DFT results

[r2SCAN] hcp Cd in P63/mmc, -1.5% uniaxial strain parallel to [11-20]: minimum optical phonon frequency ω_min at the Γ point (imaginary modes negative) = 32.18 cm^-1